DFT results

## NaMnAs (P4/nmm), [110], [001] shear strain component = +2.25%
DFT (PBE) results
net magnetic moment μ: 0.0 μB/atom

## TiPdCo2Si4 (Pm), at 8 GPa
DFT (PBEsol) results
a: 4.424 Å
unit-cell edge length b: 3.777 Å
length of lattice vector c: 5.777 Å
density: 6.623 g cm⁻³
mean NN distance: 2.328 Å
average Ti-site bond length (16 nearest neighbors): 2.841 Å

## LiNaClBr (R3m), under biaxial strain of +3% in the (0001) plane
DFT (PBEsol) results
wavenumber of the lowest-lying optical phonon at the Brillouin zone centre (negative if imaginary): 83.31 cm-1
mean clamped-ion dielectric constant: 2.960

## SnGe (Imm2), under biaxial strain of +0.5% in the (001) plane
vdW-DF-C09 results
DOS near E_F (about ±0.2 eV): 0.058 states/eV per atom

## W2SSe3, nanosheet
DFT-LDA results
calculated E_gap: 1.6 eV

## W2Se3Te (P3m1)
PBE0@PBE results
calculated smallest valence-to-conduction band gap at the same k-point: 2.390 eV

## La2NiZnS6 (R-3), at 2 GPa
BLYP results
mean atomic volume: 21 Å³ per atom

## LiPd2Si (Fm-3m)
AM05 results
mean atomic volume: 13 Å³ per atom

## BN, nanosheet
DFT (PBEsol) results
E_vac − E_VBM: 5.9 eV

## OsSb2 (Pnnm), +2% axial strain in the [100] direction
DFT (PBEsol) results
remark: doubtful: the gap is so narrow that the bands may be inverted
conduction-band effective mass: 0.61 m_0

## BaPbF4 (P4/nmm)
HSE06@PBE results
calculated smallest valence-to-conduction band gap at the same k-point: 5.178 eV

## MnFeP2Te6, sheet
DFT (PBEsol) results
WF: 4.5 eV